Ge7V3O20 (space group Cmmm, no. 65) by r2SCAN+U => magnetic moment 0.00 μB per atom